Computed values

wurtzite GaN with Be on 2.08% of the cation sites and O on 2.08% of the anion sites, fully relaxed, single Ga<sub>47</sub>BeN<sub>47</sub>O SQS by DFT-HSE06 (remark: this method missed its lab check) → calculated band-gap energy (counting any defect levels) 3.26 eV
wurtzite Zn<sub>0.67</sub>Mg<sub>0.33</sub>O with 4.17% uncompensated vacancies on the oxygen sublattice, fully relaxed, single Zn<sub>32</sub>Mg<sub>16</sub>O<sub>46</sub> SQS by DFT-PBEsol (remark: the same calculation in HSE06 missed its lab check) → calculated band-gap energy (counting any defect levels) 1.96 eV
the 180° domain wall on (11-20) in wurtzite MgTe, the armchair inversion boundary, at +3% biaxial strain across the polar axis by r2SCAN+rVV10 (remark: not checked against measurements; small changes of the gap are unreliable) → calculated band-gap energy (of a single domain, on the supercell's k-mesh) 2.79 eV, calculated band-gap energy (with the walls, on the supercell's k-mesh) 2.76 eV, VBM position relative to the single-domain VBM 0.04 eV, change in conduction band minimum from the single-domain value 0.01 eV
polar orthorhombic (Pca21) HfO2 with Si on 6.25% of the cation sites, (001) film at -1% biaxial strain, one quasi-random Hf30Si2O64 cell, lowest unconstrained path found for polarization reversal in 32 formula units by HSE06 on r2SCAN+rVV10 geometries → calculated band-gap energy (at the transition state) 6.17 eV
180° DW on (21-30) in wurtzite-type GaN, IDB* model, kink interval 2½ cells, step mechanism: kink motion, biaxial strain (in the plane perpendicular to the polarization axis): -4% by r2SCAN+rVV10 (remark: not checked against measurements; small changes of the gap are unreliable) → calculated band-gap energy (of a single domain, on the supercell's k-mesh) 2.43 eV, calculated band-gap energy (with the walls, on the supercell's k-mesh) 2.53 eV, VBM position relative to the single-domain VBM -0.02 eV, change in conduction band minimum from the single-domain value 0.08 eV
tetragonal P42/nmc ZrO<sub>2</sub> with Nd substituting 6.25% of the cation sites and charge-compensating vacancies on 1.56% of the O sites, fully relaxed, single Zr<sub>30</sub>Nd<sub>2</sub>O<sub>63</sub> SQS by DFT-HSE06 (remark: not checked against measurements; 4f levels left out) → calculated band-gap energy (counting any defect levels) 5.60 eV
wurtzite AlN with Lu on 41.7% of the cation sites, stress-free, one quasi-random Al28Lu20N48 cell by HSE06 on r2SCAN+rVV10 geometries (remark: this method missed its lab check) → calculated band-gap energy (counting any defect levels) 4.03 eV
R-type H-MoTe<sub>2</sub> homobilayer with AbA BcB registry, under +2% biaxial strain, stacking listed bottom to top, anions in uppercase by HSE06 on r2SCAN+rVV10 geometries (remark: not checked against measurements) → calculated band-gap energy 1.09 eV
180° domain wall of (010) orientation in Hf<sub>0.5</sub>Zr<sub>0.5</sub>O<sub>2</sub> in its polar orthorhombic Pca2_1 structure, with the tetragonal pattern reversed and the polar layers shifted by half a cell, cations ordered in planes that alternate along c, at -1% biaxial strain across the polar axis by HSE06 on r2SCAN+rVV10 geometries (remark: not checked against measurements) → calculated band-gap energy (of a single domain, on the supercell's k-mesh) 5.64 eV, calculated band-gap energy (with the walls, on the supercell's k-mesh) 5.29 eV, VBM position relative to the single-domain VBM 0.21 eV, change in conduction band minimum from the single-domain value -0.14 eV
wurtzite GaN with 4.17% Zn and 2.08% Ta on the cation sublattice, fully relaxed, single Ga<sub>45</sub>Zn<sub>2</sub>TaN<sub>48</sub> SQS by HSE06 on r2SCAN+rVV10 geometries (remark: this method missed its lab check) → calculated band-gap energy (counting any defect levels) 3.04 eV
an antiparallel bilayer of SnS2 on GaSe in AbbA CbA stacking, sites lettered from the bottom, anions in capitals, strained to a common lattice by HSE06 on r2SCAN+rVV10 geometries (remark: not checked against measurements) → calculated band-gap energy 1.32 eV
monoclinic P21/c HfO<sub>2</sub> with 6.25% cation-site La doping and 1.56% of O sites vacant for charge compensation, in-plane cell vectors of the polar phase's (001) plane scaled by -2% biaxial strain, own orientation of lowest energy, one special quasi-random Hf<sub>30</sub>La<sub>2</sub>O<sub>63</sub> cell by DFT-PBEsol (remark: not checked against measurements) → calculated band-gap energy (counting any defect levels) 3.62 eV
zinc blende AlN co-doped with 25% Zn and 12.5% Ta on the cation sites, fully relaxed, single Al<sub>30</sub>Zn<sub>12</sub>Ta<sub>6</sub>N<sub>48</sub> SQS by HSE06 on r2SCAN+rVV10 geometries (remark: this method missed its lab check) → calculated band-gap energy (counting any defect levels) 2.01 eV
wurtzite BeO containing 4.17 at.% zinc relative to total cations, fully relaxed, single Be<sub>46</sub>Zn<sub>2</sub>O<sub>48</sub> SQS by DFT-HSE06 (remark: this method missed its lab check) → calculated band-gap energy (counting any defect levels) 8.61 eV
polar Pca2₁ phase of HfO<sub>2</sub> with 6.25 cat.% Y and compensating vacancies on 1.56% of O sites, (111) film, in-plane biaxial strain -2%, a single quasi-random Hf<sub>30</sub>Y<sub>2</sub>O<sub>63</sub> configuration by HSE06 on r2SCAN+rVV10 geometries (remark: not checked against measurements) → calculated band-gap energy (counting any defect levels) 4.88 eV
zinc blende GaN co-doped with 16.7% Zn and 16.7% Si on the cation sites, fully relaxed, single Ga<sub>32</sub>Zn<sub>8</sub>Si<sub>8</sub>N<sub>48</sub> SQS by HSE06 on r2SCAN+rVV10 geometries (remark: this method missed its lab check) → calculated band-gap energy (counting any defect levels) 2.94 eV
Hf<sub>0.5</sub>Zr<sub>0.5</sub>O<sub>2</sub> (Pca2₁) doped with Ge at 6.25% of the cation sublattice, uniform switching with polar-spacer interchange, (111) film, ε<sub>biax</sub> = +2%, one quasirandom Hf<sub>15</sub>Zr<sub>15</sub>Ge<sub>2</sub>O<sub>64</sub> cell by HSE06 on r2SCAN+rVV10 geometries (remark: another path to the same state is lower) → calculated band-gap energy (at the transition state) 5.80 eV
monoclinic P21/c HfO<sub>2</sub> with 3.12% cation-site Pb doping and 1.56% of O sites vacant for charge compensation, fully relaxed, single Hf<sub>31</sub>PbO<sub>63</sub> SQS by DFT-HSE06 (remark: not checked against measurements) → calculated band-gap energy (counting any defect levels) 4.12 eV
perovskite-phase SrTiO<sub>3</sub> with Zr occupying 1 of the Ti sites in 4 formula units, biaxially strained (001) film, ε = 0%, space group P1 by HSE06 on r2SCAN+rVV10 geometries (remark: not checked against measurements; for one orientation of the dopants) → calculated band-gap energy 3.84 eV
180° DW parallel to (10-10) in R3c LiTaO<sub>3</sub>, X wall, -1% biaxial strain in the (0001) plane by r2SCAN+rVV10 (remark: not checked against measurements) → calculated band-gap energy (of a single domain, on the supercell's k-mesh) 4.41 eV, calculated band-gap energy (with the walls, on the supercell's k-mesh) 4.01 eV, VBM position relative to the single-domain VBM 0.05 eV, change in conduction band minimum from the single-domain value -0.36 eV
rutile-phase TiO<sub>2</sub> containing 2 Al in place of Ti and 1 vacant O site per 8 formula units, epitaxial (101) film at a biaxial strain of +2%, most stable of the arrangements tested, P1 structure by DD-PBE0 on r2SCAN+rVV10 geometries (remark: not checked against measurements) → calculated band-gap energy 3.79 eV
wurtzite AlN with 4.17% Ca and 4.17% Zr on the cation sublattice, no applied stress, one quasirandom Al<sub>44</sub>Ca<sub>2</sub>Zr<sub>2</sub>N<sub>48</sub> supercell, lowest-energy route found for polarity inversion of 48 f.u., path unconstrained by HSE06 on r2SCAN+rVV10 geometries → calculated band-gap energy (at the transition state) 4.48 eV
anatase TiO<sub>2</sub> supercell of 8 formula units with 1 Ti replaced by Gd and 1 H added interstitially, lowest-energy config. found, stress σ = 0, s.g. P1 by DD-PBE0 on r2SCAN+rVV10 geometries (remark: not checked against measurements; 4f levels left out) → calculated band-gap energy 3.87 eV
SrSnO<sub>3</sub> (perovskite), (001) film, +3% biaxial epitaxial strain, Pnma by r2SCAN+rVV10 (remark: not checked against measurements) → calculated band-gap energy 2.28 eV
monoclinic (P21/c) HfO2 with uncompensated vacancies on 1.56% of the O sites, clamped to the polar phase's (111) plane at +2% biaxial strain, in its own lowest orientation, Hf32O63 cell by DFT (LDA) (remark: not checked against measurements) → calculated band-gap energy (counting any defect levels) 1.60 eV
tetragonal (P42/nmc) HfO<sub>2</sub>:Sc,F with Sc at a cation-site fraction of 6.25% and F at an anion-site fraction of 3.12%, fully relaxed, single Hf<sub>30</sub>Sc<sub>2</sub>O<sub>62</sub>F<sub>2</sub> SQS by HSE06 on r2SCAN+rVV10 geometries (remark: not checked against measurements) → calculated band-gap energy (counting any defect levels) 6.35 eV
polar Pca2₁ phase of Hf<sub>0.5</sub>Zr<sub>0.5</sub>O<sub>2</sub> with 6.25 cat.% Cr and compensating vacancies on 1.56% of O sites, fully relaxed, single Hf<sub>15</sub>Zr<sub>15</sub>Cr<sub>2</sub>O<sub>63</sub> SQS by DFT-PBEsol (remark: not checked against measurements) → calculated band-gap energy (counting any defect levels) 1.55 eV
wurtzite GaN with 16.7% Be and 16.7% Ti on the cation sublattice, fully relaxed, single Ga<sub>32</sub>Be<sub>8</sub>Ti<sub>8</sub>N<sub>48</sub> SQS by DFT-HSE06 (remark: this method missed its lab check) → calculated band-gap energy (counting any defect levels) 2.94 eV
Hf<sub>0.5</sub>Zr<sub>0.5</sub>O<sub>2</sub> (polar orthorhombic, No. 29) doped with Nb on 12.5% of cation sites and N on 6.25% of anion sites, fully relaxed, single Hf<sub>14</sub>Zr<sub>14</sub>Nb<sub>4</sub>O<sub>60</sub>N<sub>4</sub> SQS by DFT-r2SCAN (remark: not checked against measurements) → calculated band-gap energy (counting any defect levels) 3.03 eV
wurtzite GaN containing 41.7 at.% scandium relative to total cations, (0001) film, in-plane biaxial strain -1%, a single quasi-random Ga<sub>28</sub>Sc<sub>20</sub>N<sub>48</sub> configuration by DFT-PBEsol (remark: the same calculation in HSE06 missed its lab check) → calculated band-gap energy (counting any defect levels) 2.72 eV
cubic zinc-blende Ga<sub>0.75</sub>Sc<sub>0.25</sub>N with 12.5% of the cations substituted by Y, fully relaxed, single Ga<sub>30</sub>Sc<sub>12</sub>Y<sub>6</sub>N<sub>48</sub> SQS by DFT-r2SCAN (remark: the same calculation in HSE06 missed its lab check) → calculated band-gap energy (counting any defect levels) 2.54 eV
wurtzite GaN with 33.3% Mg and 16.7% Ta on the cation sublattice, fully relaxed, single Ga<sub>24</sub>Mg<sub>16</sub>Ta<sub>8</sub>N<sub>48</sub> SQS by DFT (LDA) (remark: the same calculation in HSE06 missed its lab check) → calculated band-gap energy (counting any defect levels) 1.51 eV